{"compound": "Sn2Ge2SeTe3", "space_group": "Pm", "system": "Bi substituting for Sn (8-fold site), 1 in 8", "method": "PET-OMat-S (machine-learned potential)", "remark": "doubtful: it includes the strain energy of another functional's geometry", "substitution energy [eV]": 0.59}
{"compound": "orthorhombic MgSiN2", "space_group": "Pna21", "system": "C substituting for N (site 1 of 2), 1 in 16", "method": "GGA-PBE", "remark": "doubtful: it includes the strain energy of another functional's geometry", "substitution energy [eV]": 3.88}
{"compound": "Ba2CuHgS4", "space_group": "P4/mmm", "system": "point defect Bi_{Hg}, 1-in-4 replacement", "method": "PET-OMAD-S (machine-learned potential)", "substitution energy [eV]": 0.84}
{"compound": "MgFeB4", "space_group": "P6/mmm", "system": "Li substituting for Mg, 1 in 4", "method": "PET-OMat-S (machine-learned potential)", "substitution energy [eV]": 0.02}
{"compound": "MgScB4", "space_group": "Pmmm", "system": "Cu substituting for Mg, 1 in 4", "method": "PET-OMat-S (machine-learned potential)", "substitution energy [eV]": 1.32}
{"compound": "Na2Mg2SbAs", "space_group": "Pmma", "system": "point defect Se_{Sb}, 1-in-4 replacement", "method": "PET-OMat-S (machine-learned potential)", "substitution energy [eV]": -0.85}
{"compound": "TiSi3C4", "space_group": "P3m1", "system": "point defect In_{Si} (site 1 of 3), 1-in-12 replacement", "method": "DFT-LDA", "remark": "doubtful: it includes the strain energy of another functional's geometry", "substitution energy [eV]": 3.99}
{"compound": "GeSi2C2Sn", "space_group": "I-4m2", "system": "point defect As_{Sn}, 1-in-5 replacement", "method": "GGA-PBE", "substitution energy [eV]": 0.83}
{"compound": "half-Heusler MgCuSn", "system": "point defect Cd_{Mg}, 1-in-8 replacement", "method": "MACE-MPA-0 (machine-learned potential)", "substitution energy [eV]": 0.61}
{"compound": "CuGaTe2", "space_group": "R3m", "system": "Pb substituting for Cu, 1 in 7", "method": "GGA-PBEsol", "substitution energy [eV]": 1.10}
{"compound": "Co2NiAl", "space_group": "I4/mmm", "system": "point defect Pt_{Ni}, 1-in-8 replacement", "method": "PET-OMat-S (machine-learned potential)", "substitution energy [eV]": -0.37}
{"compound": "zinc-blende gallium nitride", "system": "point defect Ge_{Ga}, 1-in-16 replacement", "method": "optB88-vdW", "remark": "doubtful: it includes the strain energy of another functional's geometry", "substitution energy [eV]": 2.23}
{"compound": "FeSi-type RuSi", "space_group": "P213", "system": "P substituting for Si, 1 in 16", "method": "WC", "remark": "doubtful: it includes the strain energy of another functional's geometry", "substitution energy [eV]": 0.51}
{"compound": "Al6Te2SSe3", "system": "point defect Sb_{Se} (site 2 of 2) in a sheet, 1-in-9 replacement", "method": "SevenNet-l3i5 (machine-learned potential)", "substitution energy [eV]": 1.71}
{"compound": "Sn3SSe5", "system": "point defect Cl_{Se} (site 4 of 5) in a sheet, 1-in-15 replacement", "method": "GGA-PBEsol", "substitution energy [eV]": -0.90}
{"compound": "In2AlAs2Sb", "space_group": "Imm2", "system": "point defect Sn_{In} (next to 4 As), 1-in-10 replacement", "method": "GGA-PBEsol", "remark": "doubtful", "substitution energy [eV]": 0.57}